Calculations on TiCoPtAl in R3m with MS0 yield a maximum site-projected spin moment of 1.641 μ_B.
Calculations on TaFeTe2 in P3m1 with HSE06+D3(BJ) yield a maximum site-projected spin moment of 1.841 μ_B.
With SCAN0, we obtain for a neutral missing iodine atom (v_I) in TlMnSbI6 in P312 (calculated in a cell of 27 atoms) a maximum site-projected spin moment of 4.595 μ_B.
Calculations on the (100) facet of Rb4IrO4 in I4/m (16.3 Å thick film) with r2SCAN (remark: not the ground state) yield a maximum site-projected spin moment of 1.360 μ_B.
With HSE06, we obtain for the (100) facet of Mn3Ga2Al in Cmmm (7.6 Å thick film) a maximum site-projected spin moment of 4.199 μ_B.
Calculations on a neutral O vacancy (next to 1 Sc and 1 Ti) in Ba3ScTi2O9 in P-3m1 (30-atom cell) with PBEsol+U yield a maximum site-projected spin moment of 0.000 μ_B.
Calculations on the (100) facet of zircon-type ytterbium orthovanadate (10.5 Å thick film) with SOGGA (remark: 4f levels left out; 4f moments left out) yield a maximum site-projected spin moment of 0.000 μ_B.
With PBEsol, we obtain for MgZn2CoF8 in P-1 a maximum site-projected spin moment of 2.555 μ_B and an alloy formation enthalpy from the C2/m parent compounds Mg3CoF8 and Zn3CoF8 of 1.375 meV per atom.
With r2SCAN, we obtain for CsFeS2O8 in P-3 (remark: not the ground state) a maximum site-projected spin moment of 4.124 μ_B.
Calculations on the (100) facet of inverse trirutile Cr2WO6 in P4_2/mnm (4.6 Å thick film) with HSE06 (remark: not the ground state) yield a maximum site-projected spin moment of 2.471 μ_B.
With PBEsol, we obtain for gold on the nickel site (Au_Ni) (next to 4 C) in CsNiC2N2Cl in I4/mmm (sublattice concentration 1/4) a maximum site-projected spin moment of 1.236 μ_B.
With rSCAN, we obtain for dittmarite-type KH2MnPO5 (remark: not the ground state) a maximum site-projected spin moment of 4.571 μ_B.
Calculations on the (11-20) surface of KMnSbI6 in P312 (15.1 Å film) with HISS (remark: doubtful: the result may have an error that comes from the set-up or the analysis) yield a maximum site-projected spin moment of 4.731 μ_B.
Calculations on ScCo in Pm-3m with PBEsol yield a maximum site-projected spin moment of 0.153 μ_B.
Calculations on MnAgIn2Se4 in I-42m with HSE06 yield a maximum site-projected spin moment of 4.368 μ_B.
With r2SCAN+D4, we obtain for SrCu3O4 in Cmmm a maximum site-projected spin moment of 0.573 μ_B.
With r2SCAN, we obtain for the (100) facet of Ca2RhF8 in C2/m (9.0 Å thick film) a maximum site-projected spin moment of 0.595 μ_B.
Calculations on ruthenium on the silicon site (Ru_Si) in magnesium orthosilicate in Cmc2_1 (sublattice concentration 1/6) with WC (remark: doubtful: differences from other cells or methods may come from unequal k-meshes, smearings or other settings) yield a maximum site-projected spin moment of 1.315 μ_B.
With r2SCAN+rVV10, we obtain for Na2CrF4 in P2_1/c a maximum site-projected spin moment of 3.277 μ_B.
Calculations on the (001) facet of nickel metavanadate in C2/c (10.6 Å thick film) with r2SCAN+rVV10 yield a maximum site-projected spin moment of 1.675 μ_B.
With HISS, we obtain for SrLaCoH6 in F-43m a maximum site-projected spin moment of 1.462 μ_B.
Calculations on CsGdS2 in P63/mmc with PBEsol yield a maximum site-projected spin moment of 6.928 μ_B.
Calculations on a (100) film of BaYb2NiO5 (about 7 Å thick, with Co for the outermost Ni) with r2SCAN (remark: 4f moments left out) yield a maximum site-projected spin moment of 2.611 μ_B.
Calculations on MnGa2O4 in I-4 with PBEsol yield a maximum site-projected spin moment of 4.090 μ_B. Experimentally, MnGa2O4 (spinel, Fd-3m) has an ordered moment of 3.6 μB (for Mn, Mn2+ on tetrahedral A sites, neutron diffraction).